Calculated properties

Formula	Space group	Case	Theory	Calculated lowest direct band-gap energy E$_{dir}$ [eV]
orthorhombic Zn$_2$SnO$_4$(110) slab	Cmmm, orthorhombic	9.6 Å thick film	r2SCAN meta-GGA	2.025